formula; space group; system; functional; E_form [eV]
hexagonal Ti₆BSi₂; P6̄2m; neutral titanium monovacancy (V_{Ti}) (14-fold site), 27 atoms per supercell, pure elements as reference; SevenNet-0 (machine-learned potential); 2.71